crystal  space group  theory  result
Nd3Pt4  R-3  r2SCAN  unscreened plasma frequency 2.70 eV; RMS Fermi velocity 3.79 ×10⁵ m/s; product of electrical resistivity ρ and carrier mean free path λ 28.0 ×10⁻¹⁶ Ω m²; minimum plasma frequency 2.36 eV; largest principal value of ω_p 3.28 eV; product of resistivity and electron mean free path along the most favourable axis 20.5 ×10⁻¹⁶ Ω m²
A-site-ordered perovskite BiCu3Mn4O12  -  r2SCAN+U  magnetization 0.60 T; degree of spin polarisation at the Fermi energy 100 %
Ba3Al2Ge4  C2/m  r2SCAN  Ge 4p orbital occupancy per atom 3.5; E_F-referenced center of mass of the occupied Ge 4p partial DOS -2.36 eV
In3Sn2Bi  P21/m  r2SCAN  wavelength of the dip in R(λ) 690 nm; reflectance R(λ_dip) 79 %
La2CuMnO6  C2/m  r2SCAN+U  mean Bader atomic volume of lanthanum 17.4 Å3; mean Bader atomic volume of copper 8.2 Å3; mean Bader atomic volume of manganese 6.5 Å3; mean Bader atomic volume of oxygen 11.4 Å3
CoGaGe  Pnma  r2SCAN  unscreened plasma frequency 3.41 eV; RMS Fermi velocity 3.21 ×10⁵ m/s; product of electrical resistivity ρ and carrier mean free path λ 14.8 ×10⁻¹⁶ Ω m²; minimum plasma frequency 2.93 eV; largest principal value of ω_p 3.70 eV; product of resistivity and electron mean free path along the most favourable axis 11.9 ×10⁻¹⁶ Ω m²
VAu  C2/m  r2SCAN  elastic constant C11 169 GPa; elastic constant C12 113 GPa; elastic constant C13 126 GPa; elastic constant C22 160 GPa; elastic constant C23 112 GPa; elastic constant C33 182 GPa
Ta2VSi2  P4/mbm  r2SCAN  shortest Si–Si distance 2.38 Å; d_NN(Ta–Si) 2.54 Å; d_NN(V–Si) 2.54 Å